{"compound": "Mg at the Σ13 (31-40)[0001] symmetric tilt grain boundary in hcp Ru", "system": "substitutional at the most compressed Ru site, one solute per 0.83 nm²", "method": "r2SCAN", "remark": "this method missed its lab check", "energy change on moving the solute from a substitutional site in bulk Ru to the segregation site [eV]": -0.36}
{"compound": "interfacial Fe in the Ru(0001)/Ti-TiN(111) coincidence interface (Ti-terminated TiN)", "system": "areal solute density 1/1.01 nm⁻², commensurate 16:13 surface cells, θ = 13.9°, ε(TiN) = 0.3%, 0.3%", "method": "PBEsol", "remark": "not checked against measurements; an idealized interface, with no sites tried inside the TiN", "min E_seg vs. substitutional solute in bulk Ru (E_seg < 0: segregation favored) [eV]": -0.22}